First-principles data

[DFT-r2SCAN] MnFe2Hg (P4/nmm): site magnetic moment (max.) = 3.77 μ_B, saturation magnetization = 1.80 T, Fermi-level spin polarization magnitude = 46 %, energetic preference for ferromagnetism over the lowest-lying alternative ordering = 10 meV per magnetic atom